N vacancy near the Si3N4/Al0.25Ga0.75N interface, polar faces of Al0.25Ga0.75N, 1.2 Å into the amorphous Si3N4 from interface 1, the metal face, (0001), of Al0.25Ga0.75N against Si3N4, at a site bonded to 1 Ga + 2 Si
functional: DFT-HSE06
remark: one site in one model; a metastable level; this method missed its lab check
defect transition level above the valence band of Al0.25Ga0.75N for charge +3 → +2, without lattice relaxation after the transition: 3.09 eV
reorganization energy in the final charge state, q = +3 → +2: 1.74 eV
total mass-weighted displacement, +3/+2: 4.2 amu^½ Å

monoclinic HfO2 in P21/c, Co_{i} migration, path: the lowest for long-range travel along one line, charge +2
functional: DFT-PBEsol
remark: a change of spin could lower the barrier; a rival form or path lies close; not checked against measurements
activation volume for migration (positive when the barrier increases with pressure): 5.2 Å^3

clean NiAl(110) surface, surface Ni atom (bonded to 6 Al and 4 Ni, and to O of the adsorbate; 0.1 Å below the adsorbate-free surface's top heavy atom) beside adsorbed atomic O, adsorbed at a surface density of 1.08 × 10¹⁴ per cm²
functional: r2SCAN+rVV10
Ni-Al bond length (min): 2.41 Å
longest Ni–Al bond: 2.62 Å
shortest Ni-Ni bond distance: 2.68 Å
maximum Ni–Ni bond length: 2.96 Å
Ni(surface)-O(adsorbate) bond distance: 1.96 Å

the aqueous conversion of [HfF(H2O)7]³⁺ (dodecahedral, singlet) to [HfF(H2O)8]³⁺ (tricapped trigonal prismatic, singlet), balanced by liquid water
functional: ωB97M-V/SMD//B3LYP-D4 with no outer waters
remark: not checked against measurements
standard-state Gibbs free energy change (25 °C): 23.5 kJ mol⁻¹

CaGaGe in P63/mmc, r2SCAN structure
functional: DFT-PBEsol
average carrier speed at the Fermi level: 4.48 ×10⁵ m/s

aqueous cleavage of the B-O bond of B(OH)2-OPO(OH)2 (a cluster model of borophosphosilicate glass) by acid hydrolysis with H3O⁺, 3 added explicit waters, c(etchant) = 1 mol/L, along the associative path
functional: ωB97M-V/C-PCM//B3LYP-D4
remark: this method missed its lab check; probably too high, as the hydronium must stay beside the bond
Gibbs free energy of the reactant complex relative to the separated reactants at 25 °C: 18.4 kJ mol⁻¹
Gibbs free energy of the first transition state (B-O bond formation) relative to the separated reactants at 25 °C: 47.3 kJ mol⁻¹
ΔG(INT1, adduct) at 25 °C relative to separated reactants: 44.3 kJ mol⁻¹
relative Gibbs energy of the adduct INT2 (25 °C, separated reactants as zero): 53.9 kJ mol⁻¹
ΔG(TS3, B–O cleavage) vs. separated reactants at 25 °C: 52.5 kJ mol⁻¹
G_rel of the product complex (25 °C, reference: infinitely separated reactants): 8.0 kJ mol⁻¹

Si(111), with one F on each top Si atom, etch step (*Si)SiF3 → *SiF + SiF2(g) (SiF2 leaving; once the site has reacted with 2 F2), 1.15 nm² cell
functional: r2SCAN+rVV10
remark: this method missed its lab check on desorption; an adsorbed atom starts beneath the surface
overall reaction energy to the desorbed products: 2.04 eV
energy to desorb the gaseous product: 0.43 eV

bare Cu(111), FC6H4NH2 adsorbed, 0.88 nm² cell
functional: transition-state theory on rev-vdW-DF2//r2SCAN+rVV10
remark: this method missed its lab check on desorption
Arrhenius activation energy Ea,des for desorption of the intact molecule, T = 250 °C: 0.77 eV
decadic logarithm of the molecular desorption rate constant in s⁻¹ at 150 °C: 8.2
decadic logarithm of the molecular desorption rate constant in s⁻¹ at 250 °C: 10.0
decadic logarithm of the molecular desorption rate constant in s⁻¹ at 350 °C: 11.2
decadic logarithm of the molecular desorption rate constant in s⁻¹ at 450 °C: 12.0

CsCl-type PdLi in Pm-3m, DFT-r2SCAN optimised crystal structure
functional: LAK
average carrier speed at the Fermi level: 11.4 ×10⁵ m/s

gaseous Si2H3, name: disilenyl radical
functional: r2SCAN-D4//ωB97X-D3(BJ)
remark: this method's mean absolute error is over its lab check's limit
adiabatic electron affinity: 2.15 eV

clean RuO2(110) surface, surface O atom (bonded to 3 Ru; 3.2 Å below the surface's top heavy atom; one of 6 alike)
functional: r2SCAN ΔSCF on r2SCAN+rVV10 geometries
binding energy of the O 1s photoemission line (zero at the Fermi level, calibrated using one measured line): 530.16 eV
O 1s core-level shift with respect to the substrate line: 0.80 eV
initial-state contribution to the O 1s core-level shift relative to the substrate peak: 0.83 eV
O 1s final-state shift vs. the substrate line: -0.03 eV

gas-phase reaction V(tBu)Cl3 → VCl3 + tBu
functional: r2SCAN-D4//PBE0-D3(BJ)
enthalpy of bond dissociation at 298 K: 166.7 kJ mol⁻¹